Calculated properties

Within HSE06 ΔSCF on r²SCAN+rVV10 geometries, an N atom (in C6H20N4Ta; bonded to 2 H and Ta; accepting an H bond from O) of the adsorbed product of the step O-Ta(NMe2)4* + NH3 → O-Ta(NH2)(NMe2)3* + HNMe2 (earlier: Ta(NMe2)5 binds at O-H and loses NMe2 as HNMe2) on α-cristobalite SiO2(101) slab with single (Q3) silanols at a coverage of 4.9 nm⁻² (adsorbate coverage of 0.61 per nm²) (remark: its lab check passed, but had no case like this; the product may have lower forms) is found to have an EB(N 1s) (adsorbate-free surface E_vac = 0, calibrated to one experimental line) of 403.53 eV.

Within G0W0@ωB97X-D3(BJ)//ωB97X-D3(BJ), gaseous SnS2 (name: tin disulfide) is found to have a vertical ionization energy from occupied level 1 (counted from the HOMO, degenerate levels as one) of 9.7 eV.

Within optB88-vdW//rev-vdW-DF2, the reaction Al(EtCp)Cl* → AlCl* + (EtCp)* on Al-terminated NiAl(100) (remark: the same calculation in rev-vdW-DF2 missed its lab check; an adsorbate's ring lies on the surface, and has nearly left its metal; the barrier may be far too high, as the path may not begin at the reactant's lowest pose; no saddle, as the path falls straight to the products) is found to have an activation energy along the proposed path, from the adsorbed reactant of 0.58 eV.

Within r2SCAN meta-GGA, an O atom (bonded to 4 Zn; 2.85 Å from the defect) at an O vacancy holding two H (charge 0; as two H on metals; the missing O was bonded to 2 In and 2 Zn; nearest metals Zn at 2.1 Å, Zn at 2.1 Å, In at 2.2 Å, In at 2.8 Å and Zn at 3.2 Å) in amorphous In-Zn oxide (In:Zn = 1:5) (remark: such values missed their lab check; a learned potential made the glass; the sign means little, as η is near 1) is found to have an electric quadrupole coupling constant C_Q of the O-17 nucleus of 1.54 MHz and a ηQ of 0.93.

A surface Ta atom (bonded to H and 10 Ta; level with the adsorbate-free surface's top heavy atom; one of 4 alike) beside reacted H2S (split into S (on Ta) and 2 × H (on Ta)) on bare Ta(110) (coverage 0.81 per nm²) was studied in RPBE ΔSCF on r²SCAN+rVV10 geometries (remark: other products may be lower), where its binding energy of the Ta 4f7/2 photoemission line (zero at the Fermi level, calibrated using one measured line) equals 21.90 eV and its Ta 4f7/2 CLS relative to the substrate component equals 0.33 eV.

Within LAK on r²SCAN geometries, an In atom (bonded to 6 O; 2.83 Å from the defect) at an O vacancy holding two H (charge +2; as one H on metal and a hydroxyl; the missing O was bonded to 4 In; nearest metals In at 2.2 Å, In at 2.2 Å, In at 2.2 Å, In at 2.7 Å and In at 3.8 Å) in amorphous oxide of In and Ga in the atomic ratio 3:1 (remark: such values missed their lab check, which had only other elements; a learned potential made the glass) is found to have a C_Q (e²qQ/h) of ¹¹⁵In of 254 MHz.

Within r2SCAN meta-GGA, InN (P63mc) (wurtzite structure, in shear on (0001) along [1-100], other stresses relaxed) is found to have a relative volume change at 21% shear strain of -1.6 %, a relative volume change at 24.5% shear strain of -2.3 %, a relative volume change at 28% shear strain of -3.1 %, a relative volume change at 31.5% shear strain of -4.0 %, a relative volume change at 33.5% shear strain of -4.5 % and a relative volume change at 35% shear strain of -5.0 %.

A Zn atom (neighbours O at 1.91, 2.18, 2.34 and 2.38 Å; H at 1.72 Å; nearest metal Ga at 2.97 Å; 1.72 Å from the defect) at an O vacancy holding one H (charge -1; as H on metal; the missing O was bonded to 1 In, 1 Ga and 1 Zn; nearest metals Zn at 2.2 Å, Ga at 2.2 Å, In at 2.5 Å, Ga at 2.8 Å and Zn at 3.1 Å) in a-In–Ga–Zn–O with cation ratio In:Ga:Zn = 1:4:1 was studied in r2SCAN meta-GGA (remark: such values missed their lab check; a learned potential made the glass; it may ionize in a larger cell; metals trap two of the electrons, and in HSE06 such forms are almost never as stable as charge +1), where its ⁶⁷Zn C_Q equals -35.4 MHz and its ηQ equals 0.85.

the 8-formula-unit perovskite SrZrO3 cell containing 2 Ga in place of Zr and 1 vacant O site (lowest-energy supercell configuration found, free of stress, orthorhombic Amm2, pseudocubic cell edges a ≤ b ≤ c) was studied in DFT (PBEsol) (remark: not checked against measurements; its symmetry isn't settled), where its a-axis length equals 4.036 Å, its b equals 4.036 Å, its cell length c equals 4.051 Å, its volume per formula unit equals 65.99 Å^3, its mean interoctahedral B–X–B bond angle equals 158.9 ° and its max. cell-angle deviation from 90° equals 0.1 °.

Within rev-vdW-DF2, the band of the C-C stretch of CH bonded to two C and Ru (the lower in wavenumber of 2 such; one mode per cell) at the reacting site after the step RuCp2 → Ru(C5H5)* + C5H5* on Cu(111) with no preadsorbed species (A_cell = 0.9 nm²) (remark: the product may have lower forms) is found to have a ⟨d⟩ of the stretching bonds of 1.437 Å.

Within HSE06 hybrid DFT, the nitrogen–carbon complex (NO–CO) in monoclinic ZrO2 (P2_1/c) (charge 0, spin 1/2, on the O site with 4 Zr at a mean 2.21 Å and the O site with 3 Zr at a mean 2.09 Å, about C1 symmetry, nucleus: N with 1 C at 1.41 Å and 3 Zr at 2.11 to 2.56 Å, part of the defect and with the most spin) (remark: this charge is never the stable one) is found to have a ¹⁴N isotropic hyperfine coupling constant of 14.9 MHz, a ¹⁴N dipolar HFCC A_dip (A∥ = A_iso + 2A_dip) of 18.0 MHz, an e²Qq/h (¹⁴N) of -2.61 MHz, a quadrupolar asymmetry parameter ηQ of 0.35, a site spin magnetisation (Voronoi-cell integration) of 0.361 electrons and a net s-electron spin within the atom's projector augmented-wave sphere of 0.009 electrons.

A Ga atom (bonded to 4 O at 1.82 to 1.88 Å) in Ga2O3 in the amorphous phase (pristine, quenched model 7) was studied in LAK on r²SCAN geometries (remark: such values missed their lab check; a learned potential made the glass), where its NQCC C_Q for Ga-71 equals 30.4 MHz.